DFT results

AgZnSeH (R-3m) / HSE06 / computed band gap: 2.2 eV
Nb3Ru4Al (#166) / PET-MAD-S 1.6 (machine-learned potential) / elastic constant C44: 77.27 GPa / Poisson's ratio (Hill average): 0.329 / longitudinal speed of sound in a polycrystal: 5.525 km/s / transverse speed of sound in a polycrystal: 2.791 km/s / elastic Debye temperature: 374.5 K